Calculated properties

* the aqueous cleavage of the W-O bond of WO2(OH)-OWO2OH (a cluster model of WO3) by H2PO4⁻, 3 further explicit waters, etchant at 1 mol/L, an alternative to the lowest path found, a path on which the metal first binds the new group: PBE0-D3(BJ)/SMD//B3LYP-D4 (remark: this method missed its lab check; the metal has fewer neighbors than in many solids, so may react far more easily than its film; the metal may hold too few waters; ωB97M-V's barriers on metals are below measured ones; forms with a further bridge, which can be much lower, were left out) Gibbs energy of activation at 25 °C taken as the largest increase from the reactants or any preceding minimum 40.1 kJ mol⁻¹
* Si$_{0.5}$Ge$_{0.5}$(100) with OH on the Si atom and H on the Ge atom of every dimer, alternating sides along the row, band of the bend of OH bonded to Si (mixed with the Si-O stretch of OH bonded to Si; motion of the slab's own bonds; one mode per cell) at the reacting site after the step O-H* + Hf(NMe2)4 → O-Hf(NMe2)3* + HNMe2, in-plane cell area of 1.2 nm²: rev-vdW-DF2 (remark: not checked against measurements; one random arrangement of the alloy; the product may have lower forms) surface-normal component of the infrared intensity per cell 1.7 km/mol
* α-cristobalite SiO$_2$(101) surface with 4.9 single silanol groups/nm², reaction O-H* + Nb(OEt)5 → O-Nb(OEt)4* + EtOH (first ligand exchange), in-plane supercell area of 1.63 nm²: HSE06-D3(BJ)//r2SCAN+rVV10 theoretical HOMO–LUMO gap of the thin slab before reaction (including surface states) 7.75 eV, energy of the slab's highest occupied state with respect to vacuum prior to reaction -9.20 eV, slab LUMO energy relative to vacuum before the reaction step -1.44 eV, theoretical HOMO–LUMO gap of the thin slab after reaction (including surface states, any gaseous by-product removed) 5.55 eV, energy of the slab's highest occupied state with respect to vacuum after reaction and desorption of any gaseous byproduct -7.46 eV, E$_{LUMO}$ − E$_{vac}$ of the slab after reaction, with any gaseous byproduct removed -1.92 eV
* amorphous In-Ga-Zn oxide (In:Ga:Zn = 1:3:2), Ga atom (bonded to 5 O; 3.63 Å from the defect) at interstitial H (charge -1; as a hydroxyl; nearest metals Ga at 2.3 Å, Zn at 2.5 Å, Zn at 3.0 Å, In at 3.2 Å and Zn at 3.4 Å): r²SCAN (remark: not checked against measurements; a learned potential made the glass; metals trap two of the electrons, and in HSE06 such forms are almost never as stable as charge +1; without the cell's charged background, about 0.2 eV higher per unit of positive charge; with the core hole its sign may differ) initial-state ΔBE(Ga 1s) vs. the Ga mean in the defect-free film 0.01 eV, Ga 1s BE shift (initial state only, same atom, defective minus pristine) -0.10 eV
* bilayer of MoSiGeN4 (N-Si-N-Mo-N-Ge-N from the bottom) on WSi2N4 in AbBcBbA BaAcAaB stacking, registry given bottom first, anions in caps, strained to a shared lattice constant a: LDA (remark: not checked against measurements) VBM relative to the vacuum level above -5.809 eV, CB edge position vs. top vacuum level -4.498 eV
* indium gallium oxide (amorphous, 1 In per 5 Ga), O atom (bonded to 2 In and 2 Ga; 3.37 Å from the defect) at an O vacancy with one H 3.2 Å away (charge -1; as H on metal; the missing O was bonded to 3 Ga; the metals nearest to the vacant site are Ga at 1.6 Å, In at 1.8 Å, Ga at 2.1 Å, Ga at 3.1 Å and Ga at 3.4 Å): LAK on r2SCAN geometries (remark: such values missed their lab check; a learned potential made the glass; metals trap two of the electrons, and in HSE06 such forms are almost never as stable as charge +1) electric quadrupole coupling constant C_Q of the O-17 nucleus 1.71 MHz
* a-In–Ga–Zn–O with cation ratio In:Ga:Zn = 2:1:2, O atom (of a hydroxyl; neighbours Zn at 1.99 Å (which has 4 O), Ga at 2.05 Å (6 O), Zn at 2.08 Å (5 O); H at 0.969 Å; 0.97 Å from the defect) at interstitial H (charge +1; as a hydroxyl; nearest metals Zn at 2.3 Å, Ga at 2.5 Å, Zn at 2.5 Å, In at 2.7 Å and Ga at 2.9 Å): LAK ΔSCF on r2SCAN geometries (remark: a learned potential made the glass; without the cell's charged background, about 0.2 eV higher per unit of positive charge) E$_B$(O 1s) − ⟨E$_B$(O 1s, defect-free film)⟩ 1.48 eV
* α-Ga2O3 (R-3c), N on O's site, charge +5, N relaxed off the site, like an interstitial beside a vacancy: PBEsol (remark: its small supercell probably lowers the symmetry) on-site force constant of N along the softest direction 5.1 eV/Å², on-site force constant of N along the intermediate principal axis 47.3 eV/Å², maximum principal value of the onsite force-constant tensor Φ$_{ii}$ of the nitrogen atom 50.0 eV/Å²